Calculated properties

Task: estimate the r²SCAN result for GaAl2As2Sb (I-4m2).
Answer: electron band mass 0.20 m₀